Calculated properties

Q: What does DFT (PBEsol) give for a triangular Ti_10 island on the (0001) face of Ti in #194 (unreconstructed, monolayer-high, unfaulted stacking, 6×6 supercell, B-type step edges (triangular microfacets))?
A: The work function is 3.8 eV.

Q: What does HSE06 on r2SCAN geometries give for a Ga atom (bonded to 4 O; 2.59 Å from the defect) at interstitial H (charge +1; as a hydroxyl; nearest metals Ga at 2.4 Å, Ga at 2.5 Å, Ga at 2.6 Å, Zn at 2.9 Å and Zn at 3.1 Å) in amorphous gallium-zinc oxide (1:1 Ga:Zn) (remark: such values missed their lab check; a learned potential made the glass; includes a lasting rearrangement of the glass)?
A: The quadrupole coupling C_Q of ⁷¹Ga is -15.6 MHz.

Q: What does optB88-vdW//rev-vdW-DF2 give for the reaction Co(acac)2* → Co(CH3C(O)CHC(CH2)O)(acac)* + H* on Si-terminated CoSi2(111) precovered with 4.7 I per nm² (1.49 nm² cell, acac: acetylacetonate) (remark: the same calculation in rev-vdW-DF2 missed its lab check on clean surfaces' barriers; the layer rearranges into a higher form than its reference, and a lower one may exist; it binds differently on the clean surface)?
A: The energy of the transition state less that on the clean surface, both relative to the gas is 1.16 eV.

Task: estimate the r2SCAN+rVV10 result for the (110) surface of rock salt (Fm-3m) GaN (chemical potential of water -1.0 eV, referenced to the energy of a free H2O molecule at 0 K, lowest-energy termination identified) (remark: not checked against measurements).
Answer: water coverage 9.9 H2O per nm²

Q: What does PBE0-D3(BJ)//ωB97X-D3(BJ) give for the gas-phase dissociative ionization e⁻ + Co(vtms)(CO)(NO) → Co(vtms)(NO)⁺ + CO + 2 e⁻ (vtms: vinyltrimethylsilane) (remark: not checked against measurements; a ground state's spin is unsure)?
A: The thermochemical threshold energy at 0 K is 7.89 eV.

Task: estimate the ωB97M-V//ωB97X-D3(BJ) result for the gas-phase dissociative electron attachment e⁻ + Se(OiPr)2 → Se(OiPr) + OiPr⁻ (remark: not checked against measurements).
Answer: thermochemical threshold energy at 0 K 0.72 eV

Q: What does ωB97M-V/SMD//B3LYP-D4 give for the fifth transition state in the aqueous cleavage of the Si-H bond of SiH2(NH2)-H (a cluster model of hydrogen-rich nitride or polysilazane) by OH⁻ (3 further explicit waters, etchant at 1 mol/L, associative path; at this point: Si-N breaks and 2 H transfers)?
A: The intrinsic atomic orbital charge on the central Si is 1.34 e and the intrinsic atomic orbital charge on the leaving H is -0.48 e.

Q: What does r2SCAN meta-GGA give for brittle cleavage on a (100) plane containing an interstitial hydrogen layer in Mo in #229 (2.52 H atoms/nm² (1 per 4 primitive in-plane cells), charge-neutral supercell, cleavage plane between atomic layers 1.58 Å apart, H in the crystal prior to cleavage) (remark: r2SCAN probably overstates the clean faces' magnetism; estimated from the stress that remains)?
A: The expansion normal to the sheet is 0.02 Å.

Q: What does LDA on PBEsol geometries give for randomly distributed Rh_Ni substitutional defects in NiAl in #221 (concentration 6% on the nickel sublattice, 2.8 per 100 sites overall)?
A: The density of states at the Fermi level is 0.41 states/(eV atom).

Task: estimate the PBEsol on HSE06 geometries result for N on O's site next to Sn on Hf's site in monoclinic HfO2 in P21/c (charge 0, spin 1/2, on the O site with 3 Hf at a mean 2.08 Å, about C1 symmetry, nucleus: Sn with 5 O at 2.03 to 2.15 Å and 1 N at 2.06 Å, part of the defect, 2.06 Å from the atom with the most spin) (remark: this charge is never the stable one; the isotropic part lacks core polarization).
Answer: isotropic ¹¹⁹Sn hyperfine coupling a 471 MHz and axial ¹¹⁹Sn hyperfine coupling b (A∥ = a + 2b) 7.81 MHz

Q: What does rev-vdW-DF2//r2SCAN+rVV10 give for the reaction SiH3(g) + Cl* → SiH3Cl(g) (abstraction by a radical) at a surface Sn atom next to Ge on Ge(001)-2x1:Cl (surface cell area 2.56 nm²) (remark: r2SCAN+rVV10 missed its lab check on barriers; no saddle was found)?
A: The overall barrier (largest rise from any state to a later one, desorption included) is 0.30 eV.

Q: What does r2SCAN-D4/SMD//B3LYP-D4 give for Si-N bond breaking by H3PO4(aq) in a cluster model of polysilazane or H-rich silicon nitride (SiH3-NHSiH3) (3 added explicit waters, c(etchant) = 1 mol/L, along the associative path) (remark: this method missed its lab check; no saddle was found, so a constrained structure stands in for it)?
A: The Gibbs energy of the first transition state relative to the separated reactants (Si-O forms, 25 °C) is 52.7 kJ/mol.